Simulation summary

| formula | space group | case | method | remark | H − H(Amm2) [meV per atom] |
|---|---|---|---|---|---|
| Hf2 K1 La1 O6 | Amm2 | pressure: 8 GPa, input structure: Cm (No. 8) | r2SCAN | doubtful: it includes the strain energy of another functional's geometry | 0.010 |